Calculations on tetragonal YPd14Bi (P4/mmm) with r2SCAN yield an electrons per atom (filled shells, Y 4d) of 1.9, a band centre from the Fermi level (filled shells, Y 4d) of -3.04 eV, an electrons per atom (filled shells, Pd 4d) of 9.3, a band centre from the Fermi level (filled shells, Pd 4d) of -2.44 eV, an electrons per atom (filled shells, Bi 6s) of 1.7 and a band centre from the Fermi level (filled shells, Bi 6s) of -11.55 eV.
Calculations on monoclinic La4RuGa (C2/c) with r2SCAN yield an electrons per atom (filled shells, La 5d) of 2.2, a band centre from the Fermi level (filled shells, La 5d) of -1.48 eV, an electrons per atom (filled shells, La 4f) of 0.2, a band centre from the Fermi level (filled shells, La 4f) of -1.29 eV, an electrons per atom (filled shells, Ru 4d) of 7.3 and a band centre from the Fermi level (filled shells, Ru 4d) of -2.13 eV.
With r²SCAN+U, we obtain for triclinic Mg3FeO4 (P-1) an electrons per atom (filled shells, Fe 3d) of 6.2, a band centre from the valence band top (filled shells, Fe 3d) of -3.50 eV, an electrons per atom (filled shells, O 2p) of 5.5 and a band centre from the valence band top (filled shells, O 2p) of -4.09 eV.
With r2SCAN, we obtain for tetragonal Co3Ga (I4/mmm) an electrons per atom (filled shells, Co 3d) of 7.8, a band centre from the Fermi level (filled shells, Co 3d) of -2.73 eV, an electrons per atom (filled shells, Ga 4s) of 1.3, a band centre from the Fermi level (filled shells, Ga 4s) of -8.00 eV, an electrons per atom (filled shells, Ga 4p) of 2.8 and a band centre from the Fermi level (filled shells, Ga 4p) of -4.36 eV.
Calculations on tetragonal Sr2NiGa3Ge4 (P-4m2) with r2SCAN yield an electrons per atom (filled shells, Ge 4s) of 1.4, a band centre from the Fermi level (filled shells, Ge 4s) of -8.71 eV, an electrons per atom (filled shells, Ge 4p) of 3.0 and a band centre from the Fermi level (filled shells, Ge 4p) of -3.50 eV.
With r²SCAN+rVV10, we obtain for monoclinic CsRb2BiCl6 (P21/c) an electrons per atom (filled shells, Cs 5p) of 6.0, a band centre from the valence band top (filled shells, Cs 5p) of -6.51 eV, an electrons per atom (filled shells, Rb 4p) of 6.0, a band centre from the valence band top (filled shells, Rb 4p) of -8.96 eV, an electrons per atom (filled shells, Bi 6s) of 2.0 and a band centre from the valence band top (filled shells, Bi 6s) of -8.60 eV.
With r²SCAN+rVV10, we obtain for triclinic C22H28I2N4O2PtS2 (P-1) an electrons per atom (filled shells, N 2p) of 3.4, a band centre from the valence band top (filled shells, N 2p) of -6.22 eV, an electrons per atom (filled shells, H 1s) of 0.7, a band centre from the valence band top (filled shells, H 1s) of -5.74 eV, an electrons per atom (filled shells, Pt 5d) of 8.9 and a band centre from the valence band top (filled shells, Pt 5d) of -2.08 eV.
Calculations on tetragonal NiCuBi (P4/nmm) with r2SCAN yield an electrons per atom (filled shells, Bi 6p) of 3.5 and a band centre from the Fermi level (filled shells, Bi 6p) of -3.67 eV.
Calculations on TiZnGaAl (Pmmm) with r2SCAN yield an electrons per atom (filled shells, Ti 3d) of 3.2, a band centre from the Fermi level (filled shells, Ti 3d) of -1.91 eV, an electrons per atom (filled shells, Zn 3d) of 9.9, a band centre from the Fermi level (filled shells, Zn 3d) of -7.90 eV, an electrons per atom (filled shells, Ga 4s) of 1.1 and a band centre from the Fermi level (filled shells, Ga 4s) of -7.29 eV.
With r2SCAN, we obtain for orthorhombic ScHfRh4Si2 (Amm2) an electrons per atom (filled shells, Si 3p) of 2.8 and a band centre from the Fermi level (filled shells, Si 3p) of -4.34 eV.
With r²SCAN+rVV10, we obtain for 1T-VSeS (P3m1) an electrons per atom (filled shells, V 3d) of 3.8, a band centre from the Fermi level (filled shells, V 3d) of -2.77 eV, an electrons per atom (filled shells, Se 4p) of 4.3, a band centre from the Fermi level (filled shells, Se 4p) of -3.29 eV, an electrons per atom (filled shells, S 3p) of 4.5 and a band centre from the Fermi level (filled shells, S 3p) of -3.68 eV.
With r2SCAN, we obtain for cubic ErPtSb (F-43m) an electrons per atom (filled shells, Er 5d) of 2.2, a band centre from the valence band top (filled shells, Er 5d) of -3.20 eV, an electrons per atom (filled shells, Pt 5d) of 9.0, a band centre from the valence band top (filled shells, Pt 5d) of -3.99 eV, an electrons per atom (filled shells, Sb 5s) of 1.5 and a band centre from the valence band top (filled shells, Sb 5s) of -10.30 eV.
With r2SCAN, we obtain for tetragonal Li3Pd4Ge (I4/mmm) an electrons per atom (filled shells, Pd 4d) of 9.5, a band centre from the Fermi level (filled shells, Pd 4d) of -3.21 eV, an electrons per atom (filled shells, Ge 4s) of 1.4, a band centre from the Fermi level (filled shells, Ge 4s) of -9.44 eV, an electrons per atom (filled shells, Ge 4p) of 2.9 and a band centre from the Fermi level (filled shells, Ge 4p) of -4.24 eV.
Calculations on monoclinic K4Ti2(O2)2F8·H2O (C2/c) with r2SCAN yield an electrons per atom (filled shells, H 1s) of 0.4, a band centre from the valence band top (filled shells, H 1s) of -7.68 eV, an electrons per atom (filled shells, F 2p) of 5.6 and a band centre from the valence band top (filled shells, F 2p) of -3.89 eV.
Calculations on monoclinic GdPd3As2 (C2/m) with r2SCAN yield an electrons per atom (filled shells, As 4s) of 1.6, a band centre from the Fermi level (filled shells, As 4s) of -12.04 eV, an electrons per atom (filled shells, As 4p) of 3.6 and a band centre from the Fermi level (filled shells, As 4p) of -4.26 eV.
Calculations on orthorhombic Co5PtAl6 (Cmmm) with r2SCAN yield an electrons per atom (filled shells, Co 3d) of 8.1, a band centre from the Fermi level (filled shells, Co 3d) of -1.99 eV, an electrons per atom (filled shells, Pt 5d) of 9.0, a band centre from the Fermi level (filled shells, Pt 5d) of -4.96 eV, an electrons per atom (filled shells, Al 3p) of 2.3 and a band centre from the Fermi level (filled shells, Al 3p) of -4.51 eV.